Formula & Symmetry & System & Functional & Remark & E$_{f}$ [eV] \\
\hline
Lu$_{5}$Sn$_{3}$O (lutetium tin oxide) & Fmmm, orthorhombic & neutral vacant O site, 36-atom cell, μ$_{i}$ = μ$_{i}$(pure element) & SOGGA & doubtful: it includes the strain energy of another functional's geometry & 6.24 \\